{"compound": "non-crystalline In–Ga–Zn oxide with [In]:[Ga]:[Zn] = 4:1:1", "system": "O atom (bonded to 1 In, 1 Ga and 2 Zn; 2.82 Å from the defect) at an O vacancy holding one H (charge -1; as H on metal; the missing O was bonded to 2 In, 1 Ga and 1 Zn; nearest metals Zn at 1.8 Å, In at 1.8 Å, Zn at 2.5 Å, In at 2.7 Å and In at 3.5 Å)", "method": "r2SCAN", "remark": "not checked against measurements; a learned potential made the glass; it may ionize in a larger cell; metals trap two of the electrons, and in HSE06 such forms are almost never as stable as charge +1; without the cell's charged background, about 0.2 eV higher per unit of positive charge; with the core hole its sign may differ", "initial-state contribution to the O 1s binding energy shift from the average over O atoms in the defect-free film [eV]": -0.16, "initial-state oxygen 1s core-electron binding energy minus that of the same atom without the defect [eV]": -0.04}
{"compound": "CH2/RuAl(110), clean surface", "system": "non-dissociative adsorption, θ = 1.00 nm⁻²", "method": "RPBE", "shortest bond from adsorbate C to surface Ru [angstrom]": 2.11}
{"compound": "a-InZnO (In:Zn = 1:3)", "system": "O atom (bonded to 3 In and 1 Zn; 3.97 Å from the defect) at interstitial H (charge -1; as H on metal; nearest metals Zn at 1.6 Å, Zn at 1.7 Å, In at 2.7 Å, Zn at 2.7 Å and In at 2.8 Å)", "method": "LAK on r2SCAN geometries", "remark": "such values missed their lab check; a learned potential made the glass; usually not the lowest form at this charge", "oxygen-17 quadrupolar coupling C_Q [MHz]": 3.54}
{"compound": "BN", "space_group": "F-43m", "system": "tantalum atom occupying a boron lattice site (TaB), neutral defect with 2 unpaired electrons, concentration 1 × 10²⁰ cm⁻³", "method": "r2SCAN + T-matrix and Boltzmann transport", "remark": "this method missed its lab check; leaves out scattering by the defect's spin or reorientation", "average mass-only phonon-defect scattering rate at 3 THz [ns⁻¹]": 8.9, "average mass-only phonon-defect scattering rate at 4 THz [ns⁻¹]": 76, "average mass-only phonon-defect scattering rate at 6 THz [ns⁻¹]": 590, "average mass-only phonon-defect scattering rate at 8 THz [ns⁻¹]": 110, "average mass-only phonon-defect scattering rate at 12 THz [ns⁻¹]": 55, "average mass-only phonon-defect scattering rate at 16 THz [ns⁻¹]": 54}